| Formula | Symmetry | System | Theory | Remark | Result |
|---|---|---|---|---|---|
| CuNpRbS3 | Cmcm | - | DFT-PBEsol | - | computed energy band gap 0.0 eV |
| TiFeP | P-62m | Se substituting for P (next to 3 Fe and 6 Ti), 1 in 9 | DFT-r2SCAN | - | a-axis lattice constant 5.950 angstrom; c 3.571 angstrom; average distance from the dopant site to its 9 nearest neighbors 2.508 angstrom; relative change in mean atomic volume 1.126 % |
| YUBi2 | P4/mmm | - | DFT (LDA) | - | electronic DOS in a window of about ±0.4 eV centered on the Fermi energy 2.018 states/eV per atom; degree of spin polarisation around EF 82.74 %; largest local magnetic moment (spin contribution) 2.272 Bohr magnetons |
| ordered CoGa0.75Al0.25 | P4/mmm | (110) surface plane, 6.0 Å thick film | DFT-HSE06 | - | computed energy band gap 0.0 eV |
| Cu3Ni2Pt | Pm | - | DFT-PBEsol | - | atomic volume 12 Å^3/atom |
| In3Se | R-3m | (11-20) surface plane, 3.9 Å thick film | DFT-PBEsol | - | surface energy per unit area 0.4 J/m² |
| La3Pd | Pnma | (100) surface, 3.6 Å film | rev-vdW-DF2 | - | electronic DOS in a window of about ±0.2 eV centered on the Fermi energy 2.300 states/eV per atom |
| Sc6YLa | P-6m2 | Zr_Sc (site 2 of 2), 5.56% Zr substitution | DFT-r2SCAN | - | a-axis lattice constant 6.863 angstrom; c 5.350 angstrom; average distance from the dopant site to its 12 nearest neighbors 3.345 angstrom; relative change in mean atomic volume -0.501 % |
| CoIrScB2 | I-4m2 | - | DFT-r2SCAN | - | a-axis lattice constant 3.625 angstrom; c 8.560 angstrom |
| CaNbO3 | Pnma | (001) surface, 8.2 Å film | DFT-HSE06 | - | electronic DOS in a window of about ±0.2 eV centered on the Fermi energy 0.287 states/eV per atom |
| Sn2Sr3O7 | Cmcm | H_O (site 1 of 4), 1/28 substitution | DFT-r2SCAN | - | a-axis lattice constant 20.50 angstrom; b-axis length 5.831 angstrom; c 5.761 angstrom; average distance from the dopant site to its 2 nearest neighbors 2.061 angstrom; relative change in mean atomic volume 1.082 % |
| MgMnRhPt | F-43m | (110) surface, 8.6 Å film | DFT (LDA) | - | electronic DOS in a window of about ±0.2 eV centered on the Fermi energy 0.789 states/eV per atom; degree of spin polarisation around EF 37.41 %; largest local magnetic moment (spin contribution) 3.588 Bohr magnetons |
| Rh2Ir | I41/amd | (001) surface plane, 17.1 Å thick film | DFT-r2SCAN | - | average nearest-neighbor distance 2.658 angstrom; geometric slab thickness excluding atomic radii 15.15 angstrom; min. internuclear distance 2.617 angstrom |
| Co4MoNb | R-3m | neutral Co_Nb, 36-atom supercell, elemental reference states | DFT-PBEsol | - | E_f 1.1 eV |
| Ga3Fr2 | Fmmm | In_Ga (5-fold site), 1/18 substitution | r2SCAN+D3(BJ)+SOC | doubtful: it includes the strain energy of another functional's geometry | ΔE_sub 0.0 eV |
| Fe2YGeP | I4mm | (100) surface plane, 7.7 Å thick film | DFT (LDA) | doubtful | net magnetic moment μ 0.0 μB/atom |
| AuPb2I7 | P-1 | neutral I_i, 30-atom supercell, elemental reference states | LAK | doubtful: it includes the strain energy of another functional's geometry | E_f 0.9 eV |
| LaCaN4 | C2 | neutral V_N (site 1 of 2), 24-atom supercell, elemental reference states | DFT-HSE06 | doubtful: it includes the strain energy of another functional's geometry | E_f -0.5 eV |
| PtCo4Ir3 | P4mm | - | PET-OMat-S (machine-learned potential) | - | enthalpy of formation 0.1 eV atom⁻¹ |
| CdAs2 (cadmium diarsenide) | I4122 | Mn_As, 1/16 substitution | DFT-HSE06 | doubtful: it includes the strain energy of another functional's geometry | ΔE_sub 1.9 eV |
| MoTi2Ge2Si4 | C222 | - | PET-OMat-S (machine-learned potential) | - | Voigt–Reuss–Hill shear modulus 107.2 GPa; aggregate Young's modulus Y (VRH) 259.6 GPa; Poisson's ratio (Hill) 0.211; longitudinal sound speed in the polycrystalline material 7.163 km s⁻¹; polycrystalline transverse sound velocity 4.337 km s⁻¹; Debye temperature from elastic wave velocities 584.7 K |
| D019 InTi3 | P63/mmc | Al_Ti, 1/18 substitution | DFT-r2SCAN | - | ΔE_sub -0.2 eV |
| InAuTi4C2 | P-6m2 | - | DFT-PBEsol | - | atomic volume 14 Å^3/atom |
| CsO (cesium peroxide) | Cmce | (110) surface plane, 8.0 Å thick film | DFT-PBEsol | - | surface energy per unit area 0.2 J/m² |